Computed values

CaF6Mn (No. 166), in the SrMnF6 lattice by GGA-PBEsol => largest on-site spin moment 2.493 Bohr magnetons
AgCu2Gd3O6 (No. 12) by DD-RSH-CAM => largest on-site spin moment 6.981 Bohr magnetons
TiVSn2O8 (Immm) by DFT-LDA => largest on-site spin moment 1.064 Bohr magnetons
HfVSi2O7 (C2), at 4.5 GPa by PBEsol+SOC => largest on-site spin moment 2.570 Bohr magnetons, largest absolute orbital contribution to an atom's magnetic moment 0.047 Bohr magnetons
Li2MnSe4Sn (No. 82), +3% (001) biaxial strain, out-of-plane dimension fixed by BLYP => largest on-site spin moment 4.225 Bohr magnetons
AgInMnS3 (No. 1), biaxial ε_∥ = +2%, (001) plane by DFT-LDA => largest on-site spin moment 3.889 Bohr magnetons
Ba2CrSbO6 (Fm-3m), +1.5% biaxial strain in the (111) plane by N12 => largest on-site spin moment 2.685 Bohr magnetons, strain-induced change in total energy 5.634 meV/atom, avg. in-plane stress (+ = tension) 4.933 GPa
Ca2CoO3 (No. 164) by TASK => largest on-site spin moment 2.682 Bohr magnetons
Sr2CoZnO2Se2 (P3m1) by HSE (remark: not the ground state) => largest on-site spin moment 2.465 Bohr magnetons
AgCuF6 (No. 149), +3.6% shear deformation between [11-20] and [1-100] by WC (remark: doubtful: a missing or small moment may come from starting with too little spin, or none) => largest on-site spin moment 0.000 Bohr magnetons
F2Mn2OSr2Te2 (No. 139) by GGA-PBEsol => largest on-site spin moment 3.785 Bohr magnetons
HfMnN2 (No. 156), in the ZnHfN2 lattice by HISS => largest on-site spin moment 4.091 Bohr magnetons
F2Fe2OPb2S2 (No. 139) by r²SCAN+rVV10 => largest on-site spin moment 3.414 Bohr magnetons
MnAl2S2Se2 (P1) by LDA+U => largest on-site spin moment 4.507 Bohr magnetons
Rb2VF4 (I4/mmm) by WC => largest on-site spin moment 2.673 Bohr magnetons
Mg3Mn3Se4Te2 (No. 156), in the Mg3Zn3Se4Te2 lattice by r²SCAN+rVV10 => largest on-site spin moment 4.479 Bohr magnetons
Br6Cs2KMo (No. 225), in the Cs2KMoCl6 lattice by r²SCAN => largest on-site spin moment 2.298 Bohr magnetons
Sr2K2NiO2S2 (I4/mmm), on the lattice of Sr2K2NiO2Se2 by PBEsol+U => largest on-site spin moment 1.781 Bohr magnetons
B2FeInO6 (No. 148) by mTASK (remark: not the ground state) => largest on-site spin moment 4.350 Bohr magnetons
CoZn (Pm-3m) by r²SCAN (remark: doubtful) => largest on-site spin moment 1.231 Bohr magnetons
K2MnCl4Br2 (I4/mmm) by HSE => largest on-site spin moment 3.321 Bohr magnetons
Cs2F5Mo (No. 123) by r²SCANh (remark: not the ground state) => largest on-site spin moment 2.575 Bohr magnetons
ErFe2Si2 (I4/mmm), +2% biaxial strain in the (001) plane by PBEsol+SOC => largest on-site spin moment 2.452 Bohr magnetons, largest absolute orbital contribution to an atom's magnetic moment 3.293 Bohr magnetons
FeNaO3 (No. 148) by BEEF-vdW => largest on-site spin moment 2.250 Bohr magnetons
BeMnO4Zn2 (No. 121), -2.4% [110] uniaxial strain, lateral dimensions fixed by CAM-B3LYP => largest on-site spin moment 4.228 Bohr magnetons, strain-induced change in total energy 5.161 meV/atom, tension-positive uniaxial stress -6.517 GPa
Cl6CsMoNa (No. 149), biaxial ε_∥ = +2.4%, (0001) plane by r²SCAN => largest on-site spin moment 1.522 Bohr magnetons, strain-induced change in total energy 2.242 meV/atom, avg. in-plane stress (+ = tension) 0.425 GPa
AgF6O2 (No. 2), pressure: 1 GPa by HSE12s => largest on-site spin moment 0.327 Bohr magnetons
Bi2CeLi3 (No. 164), biaxial ε_∥ = -1.5%, (10-10) plane by DFT-LDA => largest on-site spin moment 0.893 Bohr magnetons
InFeF6 (P-1), -0.5% uniaxial strain along [11-20] by PBEsol0 => largest on-site spin moment 4.267 Bohr magnetons
NiPtF6 (R-3) by WC => largest on-site spin moment 1.650 Bohr magnetons
Ni2PdO4 (Cmmm) by optB86b-vdW+U (remark: not the ground state) => largest on-site spin moment 1.826 Bohr magnetons
O7Sc2V2 (No. 12) by DFT-LDA => largest on-site spin moment 0.696 Bohr magnetons